DFT results

| Formula | Space group | Theory | Remark | Result |
|---|---|---|---|---|
| YMn2B2 | I4/mmm | LDA+SOC | - | N(E) within ~0.2 eV of EF 0.761 states/eV per atom; largest local spin magnetic moment μ_spin 0.764 μB; largest magnitude of the atomic orbital moment μL 0.019 μB |
| FeGa12 | Im-3 | DFT-r2SCAN | - | N(E) within ~0.4 eV of EF 0.350 states/eV per atom |
| magnesium indium sulfide MgIn₂S₃ | P-3m1, No. 164 | DFT-r2SCAN | - | N(E) within ~0.2 eV of EF 0.366 states/eV per atom; modulus of rigidity (Hill average) 27.96 GPa; polycrystalline Young's modulus (Hill) 73.75 GPa; elastic stiffness constant C11 104.7 GPa; elastic stiffness constant C12 44.16 GPa; elastic stiffness constant C13 50.99 GPa |
| Ru-Rh-Co-Al compound RuRh₂CoAl₄ | R-3m, No. 166 | DFT (LDA) | doubtful: it includes the strain energy of another functional's geometry | formation energy from the elements -0.9 eV per atom |